First-principles data

zinc-blende GaAs [No. 216], interstitial Li ($\mathrm{Li_{i}}$), defect charge of +1; r2SCAN meta-GGA (remark: such values missed their lab check; one k-point can split like atoms by about 0.3 eV); As 3d core-electron binding energy shift ΔCEBE referenced to defect-free bulk (initial-state model, mean of 4 atoms at a distance of 2.5 Å from the defect centre) 0.36 eV; As 3d core-electron binding energy shift ΔCEBE referenced to defect-free bulk (initial-state model, mean of 5 atoms at a distance of 4.7 Å from the defect centre) 0.21 eV